Calculations on MoSeTe [P63mc, No. 186] (+1.6% biaxial strain in the (0001) plane, other dimensions held) with PBEsol0 yield a calculated direct gap Eg,dir of 2.379 eV.
With EAM (force field), we obtain for CuPt [P4/mmm, No. 123] (+2.25% shear strain between [100] and [001]) an E_strained − E_unstrained of 1.797 meV atom⁻¹ and a shear component of the stress tensor of 1.918 GPa.
With DFT-PBE, we obtain for high tridymite (O2Si) (-1% biaxial strain in the (11-20) plane) a unit cell dimension a of 5.280 Å, a lattice parameter c of 8.573 Å, a density of 1.909 g cm⁻³, an average nearest-neighbour interatomic distance of 1.618 Å, a shortest Si–neighbor distance in the first coordination shell of 1.615 Å and a maximum distance from Si to its first-shell neighbors of 1.622 Å. In experiments on unstrained O2Si (high tridymite, P63/mmc), a = 5.03, c = 8.22 Å (above 200 C) and the density is 2.2 g/cm³ (high-temperature form).
Calculations on GeHf2O8Si [I-4m2, No. 119] with LAK yield a hole eff. mass (directional harmonic avg.) of 2.635 m_0.
With DFT-PBE, we obtain for CdInAlO4 [R3m] (+4.5% shear strain between [11-20] and [0001]) (remark: doubtful) a hole eff. mass (directional harmonic avg.) of 2.671 m_0.
With HSEsol, we obtain for perovskite F3MnRb a total magnetic moment per atom of 0.00 Bohr magnetons per atom.
Calculations on NaNdS2 [R-3m, No. 166] (+1% biaxial strain in the (0001) plane) with r²SCAN+D3(BJ)-ATM yield a total magnetic moment per atom of 0.75 Bohr magnetons per atom.
Calculations on WMo [Cmmm] (-1% biaxial strain in the (100) plane) with DFT-PBE yield a N(EF) of 0.526 states/eV per atom, a ⟨vF⟩ of 8.014 10⁵ m/s, an E_strained − E_unstrained of 5.613 meV atom⁻¹ and an average in-plane stress (tensile positive) of -5.623 GPa.
Calculations on C2MoSi [P3m1, No. 156] with DFT-r2SCAN yield a bulk modulus of 230 GPa.
Calculations on AlB2N3 [Cmc21, No. 36] with DFT-PBE (remark: doubtful) yield a hole eff. mass (directional harmonic avg.) of 1.082 m_0.
With DFT-PBEsol, we obtain for delafossite CuInO2 a lowest zone-center optical phonon frequency (negative if imaginary) of 124.9 1/cm.
With DFT-PBE, we obtain for O4SiTi [I-4, No. 82] (+0.5% biaxial strain in the (110) plane) (remark: doubtful) a hole eff. mass (directional harmonic avg.) of 1.652 m_0.
Calculations on LaBiTi2O6 [P4/mmm] (at 4 GPa) with LAK yield a D(E) averaged from about 0.2 eV below to about 0.2 eV above EF of 0.636 states/eV per atom.
Calculations on CdHgSe3Zn [Imm2, No. 44] (-2.25% uniaxial strain along [100], other dimensions held) with MACE-MPA-0 (machine-learned potential) yield an E_strained − E_unstrained of 3.187 meV atom⁻¹ and a uniaxial tensile stress (negative in compression) of -1.633 GPa.
Calculations on NaCl-type CHf with AM05 yield a formation energy from the elements of -1.00 eV/atom. Experimentally, it has a formation enthalpy of -208 kJ/mol (fcc metal sublattice, 298 K).
Calculations on Ca2FeO6Ta [P21/m, No. 11] with DFT-r2SCAN yield a maximum spin magnetic moment on a single atom of 4.090 Bohr magnetons.
With DFT-r2SCAN, we obtain for Fe2LaP2 [I4/mmm, No. 139] a D(E) averaged from about 0.2 eV below to about 0.2 eV above EF of 0.694 states/eV per atom.
Calculations on CuMgO2 [R-3m, No. 166] with DFT-PBE yield a formation energy from the elements of -1.49 eV/atom.
With MACE-MPA-0 (machine-learned potential), we obtain for AlBiLa2O6 [P4/mmm, No. 123] (remark: without LO-TO splitting) an ω_max(Γ) of 761 1/cm.
Calculations on Fe2K14O9 [P1, No. 1] with PBE+U yield a unit cell dimension a of 7.805 Å, a b of 7.818 Å and a lattice parameter c of 10.77 Å.
Calculations on C3Si2 [I-4m2, No. 119] (+1.2% uniaxial strain along [001]) with LAK yield a hole eff. mass (directional harmonic avg.) of 0.539 m_0, an E_strained − E_unstrained of 1.902 meV atom⁻¹ and a uniaxial tensile stress (negative in compression) of 5.611 GPa.
Calculations on GaInO3 [R3c, No. 161] with GLLB-SC yield a calculated direct gap Eg,dir of 3.720 eV. In the lab, GaInO3 (β-Ga2O3 type, C2/m) shows a band gap of 3.3 eV (approximate).
With DFT-PBEsol, we obtain for InScSn [F-43m, No. 216] a mean atomic volume of 26.2 Å3/atom.
Calculations on wurtzite AlN with DFT-PBE yield a mean clamped-ion dielectric constant of 4.474, a zero-frequency electronic refractive index (directional average) of 2.115 and a linear birefringence (e-ray index minus o-ray index) of 0.052. Measurements on it find an electronic permittivity of 4.6 and a refractive index of 2.15 (at 413.3 nm).